Calculated properties

Task: estimate the r2SCAN+U result for V2O3 in P-1.
Answer: C45 1.1 GPa, C46 -3.9 GPa and C56 10.5 GPa

Q: What does r2SCAN give for CaAuGaAl in C2/m?
A: The C11 is 134 GPa, the C12 is 52.1 GPa, the C13 is 32.0 GPa, the C22 is 150 GPa, the C23 is 67.7 GPa and the C33 is 119 GPa.

Q: What does r2SCAN give for Y3CoAl3 in C2/m?
A: The C46 is 9.1 GPa.

Q: What does r2SCAN+rVV10 give for CaSnSe2 in P4/nmm?
A: The C11 is 92.3 GPa, the C12 is 46.6 GPa, the C13 is 13.9 GPa, the C33 is 127 GPa, the C44 is 18.2 GPa and the C66 is 57.3 GPa.